DFT results

formula, theory, remark, result
isolated Zn adatom on W(211), RPBE, the same calculation in r2SCAN+rVV10 missed its lab check on barriers, "surface migration energy by the hopping mechanism, easiest direction 0.272 eV; adatom migration barrier for hopping in the second most favorable direction 0.692 eV"
isolated Os adatom on Ta(110), RPBE, the same calculation in r2SCAN+rVV10 missed its lab check on barriers, "surface migration energy by the hopping mechanism, easiest direction 0.823 eV"
isolated Ir adatom on Mo(100), DFT-PBEsol, the same calculation in r2SCAN+rVV10 missed its lab check on barriers, "surface migration energy by the hopping mechanism, easiest direction 1.423 eV; exchange-mechanism migration barrier of the adatom at the surface 1.030 eV"
isolated Ni adatom on Ir(100), r²SCAN+rVV10, this method missed its lab check on barriers; functionals disagree on its spin, "surface migration energy by the hopping mechanism, easiest direction 0.931 eV; exchange-mechanism migration barrier of the adatom at the surface 1.350 eV"
isolated Zr adatom on Nb(110), RPBE, the same calculation in r2SCAN+rVV10 missed its lab check on barriers, "surface migration energy by the hopping mechanism, easiest direction 0.166 eV"